Simulation summary

compound; system; method; result
Rh(Me-amd)(CO)2 + N2H4 → Rh(Me-amd)(NH2)2(CO)2 oxidative addition in the gas phase; Me-amd: N,N'-dimethylacetamidinate; ωB97X-D3(BJ); "r(N···N) in the product, broken bond 2.86 Å; Mayer index of the scissile N–N bond after cleavage, in the product 0.00; interatomic distance R(Rh-N) of the newly created bond in the product 2.04 Å; partial charge on the product's rhodium atom (Hirshfeld scheme) 0.48 e"
intermediate of the gas-phase oxidative addition TaHCp2 + N2H4 → TaH(NH2)2Cp2; spin triplet, original bonds retained alongside the new ones; ωB97X-D3(BJ); "internuclear distance R(N-N) of the bond that undergoes scission 1.44 Å; Mayer bond index of the scissile N–N bond 0.96; internuclear distance R(Ta–N) for the shorter bond formed on going from reactants to products 2.22 Å; MBO of the shorter Ta–N bond formed by the reaction 0.47; bond distance d_Ta–N of the longer bond created by the reaction 2.30 Å; Mayer bond order of the longer Ta-N bond formed in the reaction 0.38"